First-principles data

At the HSE06 level, YMoGe [P4/nmm] (on the lattice of YTaGe) (remark: doubtful) shows a lowest q = 0 optical phonon frequency ν_opt (minus sign if imaginary) of 63.52 cm-1.

According to optPBE-vdW, PbCaBa2Se4 [#10] has a lowest q = 0 optical phonon frequency ν_opt (minus sign if imaginary) of 44.82 cm-1.

According to PET-OMAD-S (machine-learned potential), TlRbCs2Cl4 [#139] (uniaxial strain ε = -2% along [001]) has a lowest q = 0 optical phonon frequency ν_opt (minus sign if imaginary) of -58.53 cm-1.

At the r2SCAN level, Pd3V2 [#139] shows a lowest q = 0 optical phonon frequency ν_opt (minus sign if imaginary) of 91.27 cm-1.